Q: What does DFT-HSE06 give for the Ti$_{Mn}$ defect in YMnCrSi$_2$ (space group I$\bar{4}$m2) (1 out of 5)?
A: The density of states within about 0.4 eV of the Fermi energy is 0.246 states/eV per atom, the electron spin polarization in an energy window around E$_F$ is -25.45 %, the total spin moment per cell is 1.132 μB and the highest spin moment of any atom is 4.043 μB.

Task: estimate the DFT-HSE06 result for Ni$_2$AuIn (space group P4/mmm) (remark: doubtful: the average over energy may be far from the value at the Fermi level itself, and can even change the other way).
Answer: density of states within about 0.4 eV of the Fermi energy 0.259 states/eV per atom

Task: estimate the HISS+SOC result for a neutral Nb vacancy in NbVGe2Sb2 (space group P4mm) (24-atom cell).
Answer: density of states within about 0.4 eV of the Fermi energy 0.221 states/eV per atom

Q: What does HISS give for Ta2Si (space group I4/mcm)?
A: The density of states within about 0.4 eV of the Fermi energy is 0.374 states/eV per atom.

Q: What does OFR2 give for HfTi2Fe3Ir2RhGa3 (space group Cm)?
A: The density of states within about 0.4 eV of the Fermi energy is 0.303 states/eV per atom.

Task: estimate the DFT-PBEsol result for F substituting for N in Co3N (space group P6322) (1 in 6).
Answer: density of states within about 0.4 eV of the Fermi energy 1.243 states/eV per atom, electron spin polarization in an energy window around E$_F$ -55.39 %, total spin moment per cell 19.76 μB and highest spin moment of any atom 1.510 μB

Task: estimate the DFT-HSE06 result for a neutral Hf-on-In antisite in Hf4ZnInN2 (space group P-6m2) (32-atom cell).
Answer: density of states within about 0.4 eV of the Fermi energy 0.338 states/eV per atom

Q: What does DFT-r2SCAN give for Sr$_2$MgRh$_4$Ge$_3$ (space group C222)?
A: The density of states within about 0.4 eV of the Fermi energy is 0.408 states/eV per atom.

Task: estimate the DFT-HSE06 result for the neutral O$_{i}$ defect in AuSn$_3$Sb (space group P1) (supercell size: 30 atoms).
Answer: density of states within about 0.4 eV of the Fermi energy 0.373 states/eV per atom

Q: What does DFT-PBEsol give for Ca$_5$Sb$_3$ (space group P6$_3$/mcm)?
A: The density of states within about 0.4 eV of the Fermi energy is 0.322 states/eV per atom.

Task: estimate the DFT-HSE06 result for the Ag$_{Cu}$ defect (site 1 of 3) in Ru$_2$Co$_3$Cu$_5$ (space group P$\bar{6}$m2) (20% Ag-doped).
Answer: density of states within about 0.4 eV of the Fermi energy 0.395 states/eV per atom, electron spin polarization in an energy window around E$_F$ -31.06 %, total spin moment per cell 8.788 μB and highest spin moment of any atom 2.261 μB

Q: What does DFT-r2SCAN give for the Mo$_{Nb}$ defect in ordered Ta$_{0.5}$Nb$_{0.5}$C (space group P4/nmm) (1 out of 8)?
A: The density of states within about 0.4 eV of the Fermi energy is 0.334 states/eV per atom.